Calculated properties

crystal  theory  remark  reaction energy with each species adsorbed separately [eV]
surface reaction Hf(NH2)F_ads → HfF_ads + NH2_ads at the Hf/N-terminated (100) surface of HfN  optB88-vdW//rev-vdW-DF2  this method puts whole depositions too far uphill  1.41